Computed values

1. reaction Zr(cyclo[CCHCHCHCH])* → Zr* + cyclo[CCHCHCHCH]* on Si-terminated ZrSi2(021) (axes c < a < b): optB88-vdW//rev-vdW-DF2 (remark: this method puts whole depositions too far uphill) reaction energy (each species adsorbed separately) 0.95 eV
2. clean Mo(110), reaction MoO2Cl2 → MoO2Cl* + Cl* at a full inhibitor layer of butyl(dimethylamino)dimethylsilane (bound by SiMe2(nBu)(NMe2) → SiC8H20N* + ½ H2; 2.0 per nm²), less one molecule per cell,, 1.54 nm² of surface per supercell: rev-vdW-DF2//r2SCAN+rVV10 (remark: not checked against measurements) reaction energy (from the separated reactants to the adsorbed products) -5.04 eV
3. elementary step H$_{2}$O* + * → OH* + H* on Ru(0001): optB88-vdW//rev-vdW-DF2 (remark: not checked against measurements) reaction energy (each species adsorbed separately) -0.49 eV
4. Ta(CH$_{3}$O)$_{2}$* → Ta(CH$_{3}$O)* + CH$_{3}$O* on Si-terminated TaSi$_{2}$(10$\bar{1}$2): optB88-vdW//rev-vdW-DF2 (remark: this method puts whole depositions too far uphill) reaction energy (each species adsorbed separately) -0.12 eV